Computed values

2H-molybdenum ditelluride, Ca-on-Mo substitution by hybrid DFT (HSE06) => upper limit of the stable charge-state range 0.00 e
ordered In0.25Al0.75P in #215, Cr-on-In substitution, alloy with ordered site occupancies by r2SCAN with HSE06 band edges (remark: this method missed its lab check) => upper limit of the stable charge-state range 1 e